Calculated properties

Cs2TlCrCl6 (Fm-3m) by GGA-PBE -> highest magnetic moment on any atom 2.68 μ_B, magnetisation μ0M 0.00 T, energy gain of the FM state over the most stable alternative spin configuration -3 meV per magnetic atom
Ca4Ni2RuC5 (C2/m) by r²SCAN (remark: the magnetic order is undecided) -> highest magnetic moment on any atom 0.14 μ_B, magnetisation μ0M 0.02 T, magnitude of the spin polarization at the Fermi level 11 %
Ta2BS2 (P-3m1) by r²SCAN+rVV10 -> E_f -1.06 eV atom⁻¹
Li2PdF4 (P21/c) by r²SCAN -> highest magnetic moment on any atom 1.37 μ_B, magnetisation μ0M 0.00 T, energy gain of the FM state over the most stable alternative spin configuration -60.6 meV per magnetic atom